According to DFT-r2SCAN, Hf-site Zn near the a-HfO$_2$/a-InGa$_3$Zn$_2$O$_8$ interface (1.3 Å into the amorphous HfO2 from interface 2, at a site bonded to 6 O) (remark: one site in one model; a metastable level in HSE06; not converged with the cell's size; the same calculation in HSE06 missed its lab check) has a Fermi level above the amorphous InGa$_3$Zn$_2$O$_8$ VBM at which charge states -1 and -2 have equal formation energy of 0.57 eV.
According to HISS, O-site N near the a-Al$_2$O$_3$/a-InGa$_3$Zn$_2$O$_8$ interface (0.2 Å into the amorphous InGa3Zn2O8 from interface 1) (remark: one site in one model; a nearby site is lower; a lower state of another sort isn't counted; includes a wider rearrangement of the stack; the same calculation in HSE06 missed its lab check) has a Fermi level above the amorphous InGa$_3$Zn$_2$O$_8$ VBM at which charge states +3 and +2 have equal formation energy of 2.27 eV.